When the recoil ejection of Al from the surface of bare Al(111) (kick along the outward normal to the Al atom, which has 9 Al-Al bonds to the surface and is outermost, 0.83 nm² cell at 0 K) is calculated with RPBE on r2SCAN geometries (remark: the same calculation in r2SCAN missed its lab check on differences between elements' cohesive energies), the E_removal (neutral Al to infinite separation, unrelaxed) is 3.64 eV.
We ran r2SCAN-D4//PBE0-D3(BJ) on the gas-phase reaction TaCl(NMe2)4 → TaCl(NMe2)3 + NMe2 (remark: not checked against measurements) and found that its bond dissociation enthalpy at 298 K is 279.6 kJ/mol.
We ran r2SCAN with semicore states on an O atom (bonded to 3 In and 1 Ga at 1.95 to 2.31 Å) in InGaZnO4 in the amorphous phase (melt-quench model no. 1, without defects) (remark: such values missed their lab check; a learned potential made the glass) and found that its ¹⁷O quadrupolar coupling constant C_Q is 2.29 MHz.
We ran r2SCAN+rVV10 on SiH3(NMe2) adsorbed on hydroxylated wurtzite ZnO(0001), with 5.6 bridging OH per nm² (coverage 0.92 per nm², intact) (remark: the slab has an unscreened polarization field; a bond of the surface opens) and found that its min. d(N–Zn), adsorbate N to surface Zn is 2.10 Å, its min. d(H–Zn), adsorbate H to surface Zn is 1.73 Å, its min. d(Si–O), adsorbate Si to surface O is 1.72 Å, its largest adsorption-induced change in Si-H bond length is 0.193 Å, its largest adsorption-induced change in Si-N bond length is 0.150 Å and its largest adsorption-induced change in C-N bond length is 0.021 Å.